First-principles data

## intermetallic Ti6W3Co2Ni (Cmmm)
r²SCAN results
remark: doubtful: a missing or small moment may come from starting with too little spin, or none
ΔE_f: -0.15 eV per atom